{"formula": "Sr2NiCoO6", "sg": "P4/mmm", "case": "-3.6% biaxial strain in the (100) plane", "xc": "PBE", "volume [A^3/atom]": 10.9}
{"formula": "BaLiTeF", "sg": "P4/nmm, tetragonal", "xc": "PET-MAD-S 1.6+D3(BJ) (machine-learned potential)", "volume [A^3/atom]": 24.2}
{"formula": "KCa₄AsO₃", "sg": "P6̄m2, hexagonal", "xc": "MACE-MPA-0 (machine-learned potential)", "ΔHf [eV per atom]": -1.98}
{"formula": "GaAlO3", "sg": "R3", "xc": "r2SCAN", "hole eff. mass (directional harmonic avg.) [m_0]": 1.679}
{"formula": "Li2TlPb", "sg": "Fm-3m", "xc": "r2SCAN", "volume [A^3/atom]": 21.4}
{"formula": "BaMn₂Sb₂", "sg": "I4/mmm, tetragonal", "case": "-2.4% uniaxial deformation along [110]", "xc": "PBEsol", "remark": "not the ground state", "net magnetic moment μ [μB per atom]": 1.41}
{"formula": "CoCu₂Ag", "sg": "P2/m, monoclinic", "xc": "revTPSS", "remark": "doubtful: it includes the strain energy of another functional's geometry", "ΔHf [eV per atom]": 0.30}
{"formula": "Sn2S3Se", "sg": "Pmc21", "case": "+2% uniaxial strain along [010]", "xc": "PBE+D3(BJ)", "distance from sulfur to the furthest atom in its first coordination sphere [angstrom]": 2.629, "mean strain normal to the load axis [%]": -0.541}